1. amorphous form of InGaZnO$_4$, O atom (bonded to 3 In and 1 Ga; 3.04 Å from the defect) at interstitial H (charge +1; as a hydroxyl; nearest metals In at 2.4 Å, In at 2.6 Å, Ga at 2.9 Å, In at 3.0 Å and Ga at 3.1 Å): HSE06 on r2SCAN geometries (remark: such values missed their lab check; a learned potential made the glass) oxygen-17 quadrupolar coupling C_Q 1.89 MHz